{"compound": "Ge(110), with one H on each top Ge atom", "system": "etch step (*Ge)(*GeH)2GeF + H2O(g) → (*Ge)(*GeH)GeF(OH) + *GeH2 (H2O breaking the Ge-Ge chain bond), 1.36 nm² cell", "method": "r2SCAN+rVV10", "Ge-O distance at the transition state (a bond that the reaction forms) [Å]": 1.91, "Ge-H distance at the transition state (a bond that the reaction forms) [Å]": 1.78, "scissile O–H bond length in the transition structure [Å]": 1.22, "TS bond distance of the Ge–Ge bond cleaved in the reaction [Å]": 3.35, "TS imaginary frequency (lower bound) [cm-1]": 829}
{"compound": "dimerized Si0.5Ge0.5(100)-(2×1) with all dimer atoms singly capped by hydrogen", "system": "etch step (*Si)2(*SiH)Ge(OH) + H2O(g) → (*Si)2Ge(OH)2 + *SiH2 (H2O breaking the Ge-Si dimer bond), 1.22 nm² slab cell, reaction at the Ge with starting bonds of 1.81 Å to O and 2.40, 2.42 and 2.46 Å to Si, of which the 2.46 Å one is cleaved", "method": "r2SCAN+rVV10", "remark": "one random arrangement of the alloy", "Ge-O distance at the transition state (a bond that the reaction forms) [Å]": 2.12, "Si-H distance at the transition state (a bond that the reaction forms) [Å]": 2.29, "scissile O–H bond length in the transition structure [Å]": 1.00, "scissile Ge–Si bond length in the transition structure [Å]": 3.22}